Calculated properties

r2SCAN meta-GGA gives NiPtCu2 (C2/m, No. 12) an antiferromagnetic ordering temperature of 47 K, a MFA critical temperature T_c of 64 K, a Curie-Weiss temperature θ_CW of -1.1 K and a spin-wave bandwidth of 142 meV.
r2SCAN with HSE06 band edges predicts that N on O's site in MgBeO2 (Pna21) (site 4a at 0.11 0.15 0.43, in the growth that favours it most) has a formation energy (charge +2, Fermi level at VBM) of -0.16 eV.
r2SCAN with HSE06 band edges gives niobium substituting for zirconium (NbZr) in cubic BaZrO3 (remark: further charges may be stable) a (+1/0) CTL above the VBM of 3.83 eV and a (+1/0) CTL below the CBM of 0.85 eV.
r2SCAN + spin-orbit coupling gives K2Mn2O3 (P21/c) an anisotropy constant K of 0.021 MJ/m³ and a magnetocrystalline anisotropy energy of 0.0072 meV per magnetic atom.
r2SCAN + spin-orbit coupling predicts that VNi15In4 (P4/mmm, No. 123) has an anisotropy constant K of 0.057 MJ/m³ and a magnetocrystalline anisotropy energy of 0.011 meV per magnetic atom.
r2SCAN+rVV10 shifted to the HSE06 gap predicts that C14H17N3O4S (P-1) has a constringence of 4.6.
r2SCAN+U shifted to the HSE06 gap gives CdCoTeO6 (P-31c, No. 163) a direct absorption edge (α = 1 μm⁻¹) of 2.80 eV, a calculated optical absorption onset relative to E_g of 0.08 eV, a direct absorption edge (α = 10 μm⁻¹) of 3.11 eV, an α at 589 nm (direct transitions only) of 0.00 per μm and a theoretical maximum power conversion efficiency of a 0.5 μm thick solar cell from direct absorption of 7.1 %.
r2SCAN + spin-orbit coupling gives CoIr2 (P-3m1, No. 164) an orbital moment per Ir atom (M ∥ c) of 0.020 μ_B, a Co orbital moment for magnetization along the a axis of 0.076 μ_B and an Ir orbital moment for magnetization along the a axis of 0.028 μ_B.
r2SCAN+rVV10 with HSE06 band edges gives Li(110) on top of LaScO3(010) (orthorhombic perovskite structure) an n-type Schottky barrier height of 1.45 eV.
r2SCAN meta-GGA gives Rb2BiF6 (P21/c, No. 14) a calculated band gap of 0.61 eV.
r2SCAN + spin-orbit coupling gives Ni9RuGa2 (P4/mmm, No. 123) an anisotropy constant K of 0.28 MJ/m³, a magnetocrystalline anisotropy energy of 0.040 meV per magnetic atom, a magnetic anisotropy field H_K of 1.3 T, a κ (magnetic hardness) of 1.11 and a theoretical (BH)_max of 57 kJ/m³.
r2SCAN + spin-orbit coupling predicts that ZnSnO2 (C2/m, No. 12) has a σ/τ (undoped, 900 K) of 9.4e-05 ×10¹⁸ per Ω m s.
r2SCAN+rVV10 with HSE06 band edges predicts that the SrSi6N8(100)/PbS(100) interface (remark: this method missed its lab check) has a CBM of SrSi6N8 relative to PbS of 2.11 eV.
r2SCAN + spin-orbit coupling gives full-Heusler Ru2CrGe an orbital moment per Cr atom (M ∥ c) of -0.004 μ_B and a Cr orbital moment for magnetization along the a axis of -0.004 μ_B.
r2SCAN meta-GGA gives ZnIn8 (I4/mmm, No. 139) an energy above hull (E_hull) of 78 meV per atom.
r2SCAN + spin-orbit coupling predicts that TlP5 (Pmc21, No. 26) (remark: The undoped crystal's own electrons and holes change the coefficient by 10 μV/K or more up to 10¹⁸ per cm³ at 900 K, and the second set's often at heavier doping and lower temperature too. Those values hang on the gap, and on giving electrons and holes the same relaxation time. r2SCAN usually makes a gap too narrow. HSE06 gives these bands a gap of 1.67 eV) has a thermoelectric power of the undoped crystal at 600 K with density-of-states scattering of -822 μV K⁻¹.
r2SCAN + spin-orbit coupling gives Ni2VGa (I4/mmm, No. 139) an orbital moment per V atom (M ∥ c) of 0.015 μ_B and a V orbital moment for magnetization along the a axis of 0.005 μ_B.
r2SCAN meta-GGA gives MoRh6Pt (P4/mmm) a platinum electric field gradient (V_zz) of 0.85 ×10²¹ V/m² and an asymmetry parameter η of the Pt EFG tensor of 0.00.
GW (G0W0@r2SCAN) gives La2O2(SO4) (C2/c, No. 15) a calculated band gap of 7.62 eV. When La2O2(SO4) (C2/c) is measured, the band gap is 5.3 eV (monoclinic).
HSE06 + spin-orbit coupling gives p-type conduction in Ca3Ti2O7 (Cmc21, No. 36) (remark: The holes are so heavy that they may hop rather than move in bands, which the calculation assumes) a maximum power factor per unit relaxation time (PF/τ) at 600 K of 19 ×10¹⁰ W/(m K² s) and a maximum power factor per unit relaxation time (PF/τ) at 900 K of 20 ×10¹⁰ W/(m K² s).
r2SCAN meta-GGA predicts that SrYAu2Ge2 (P-3m1, No. 164) has a gold electric field gradient (V_zz) of 31.5 ×10²¹ V/m², an asymmetry parameter η of the Au EFG tensor of 0.00, an absolute value of eQV_zz/h at the gold nucleus of 416 MHz and a highest ν_NQR(Au) of 208 MHz.
r2SCAN meta-GGA predicts that Ag2CdGeS4 (Pna21) has a potential-well depth of the polar phase (upper limit) of 150 meV per atom and an upper limit on the intrinsic ferroelectric switching field E_sw of 48.7 MV/cm.
r2SCAN+rVV10 with HSE06 band edges predicts that thulium substituting for thorium (TmTh) in ThNBr (P4/nmm, No. 129) (in the growth that favours it most) has a formation energy (charge +2, Fermi level at VBM) of -0.12 eV.
r2SCAN + spin-orbit coupling gives Zn4InGaO7 (P63/mmc, No. 194) an intrinsic a-axis conductivity normalised by the relaxation time τ at 900 K of 0.00079 ×10¹⁸ per Ω m s.
r2SCAN meta-GGA predicts that YAuSnS3 (Pnma, No. 62) has a gold electric field gradient (V_zz) of -43.9 ×10²¹ V/m², an asymmetry parameter η of the Au EFG tensor of 0.08, an absolute value of eQV_zz/h at the gold nucleus of 581 MHz and a highest ν_NQR(Au) of 291 MHz.
r2SCAN meta-GGA gives the 193Ir Mössbauer resonance in Y5Ir2In (I4/mcm, No. 140) a quadrupole splitting (QS) at the Ir site of -2.32 mm/s, an iridium electric field gradient (V_zz) of -15.0 ×10²¹ V/m² and an asymmetry parameter η of the Ir EFG tensor of 0.21.
r2SCAN meta-GGA predicts that hexagonal InN (at 300 K) has a cutoff frequency for 50% of the phonon heat transport of 94 1/cm and a cutoff frequency for 90% of the phonon heat transport of 161 1/cm.
r2SCAN + spin-orbit coupling predicts that HfNbMn2 (P4/mmm, No. 123) has an anisotropy constant K of 0.81 MJ/m³ and a magnetocrystalline anisotropy energy of 0.17 meV per magnetic atom.
r2SCAN + spin-orbit coupling predicts that Ni5Pd5Pt2 (C2/m, No. 12) has a m_orb(Pt) for M ∥ [1 0 0.91] of 0.140 μ_B and a m_orb(Pt) for M ∥ [−0.24 0 1] of 0.138 μ_B.
r2SCAN+rVV10 predicts that Cs3HgCl5 (Pnma, No. 62) has a mercury electric field gradient (V_zz) of 14.0 ×10²¹ V/m², an asymmetry parameter η of the Hg EFG tensor of 0.78, an absolute value of eQV_zz/h at the mercury nucleus of 131 MHz and a highest ν_NQR(Hg) of 71.8 MHz.
HSE06 hybrid DFT predicts that F on Se's site in 3R-WSe2 (R3m) (site 3a at 0 0 0.25) has a (+1/0) CTL above the VBM of 0.81 eV, a (+1/0) CTL below the CBM of 0.73 eV, a (0/−1) CTL above the VBM of 1.41 eV and a (0/−1) CTL below the CBM of 0.13 eV.
r2SCAN + spin-orbit coupling gives GdCuOTe (P4/nmm, No. 129) an orbital moment per Gd atom (M ∥ c) of 0.021 μ_B and a Gd orbital moment for magnetization along the a axis of 0.020 μ_B.